DFT results

Fe2PtNi (P4mm, #99) / MACE-MPA-0 (machine-learned potential) / enthalpy of formation: -0.12 eV per atom
tin nitride (Sn3N4) (I-43d, #220) / LDA (remark: doubtful: it includes the strain energy of another functional's geometry) / enthalpy of formation: 0.06 eV per atom
CaCuNiP2 (I-4m2, #119) / PBE (remark: doubtful: it includes the strain energy of another functional's geometry) / enthalpy of formation: -0.71 eV per atom
SrCu3AuSb2 (R3m, #160) / LDA (remark: doubtful: it includes the strain energy of another functional's geometry) / enthalpy of formation: -0.26 eV per atom
TiNbAl4 (Amm2, #38) / PW91 / enthalpy of formation: -0.34 eV per atom
WGa4 (Immm) / PBEsol / enthalpy of formation: 0.22 eV per atom
Ge2Si3C3Sn2 (R3m) / optB88-vdW (remark: doubtful: it includes the strain energy of another functional's geometry) / enthalpy of formation: 0.35 eV per atom
HfTiF8 (P2, #3) / PBE+D3(BJ) / enthalpy of formation: -3.48 eV per atom
C11b Cr2Al (I4/mmm) / LDA (remark: doubtful: it includes the strain energy of another functional's geometry) / enthalpy of formation: -0.12 eV per atom; vs measured: formation enthalpy -32.7 kJ/mol, or -0.113 eV/atom (C11)
SnGeSSe (R3m, #160) / PET-OMAD-S (machine-learned potential) / enthalpy of formation: -0.35 eV per atom
Sr2HfRuO6 (P4/mmm, #123) / LDA (remark: doubtful) / enthalpy of formation: -2.90 eV per atom
CaFeH3 (Pm-3m, #221) / r²SCAN / enthalpy of formation: -0.36 eV per atom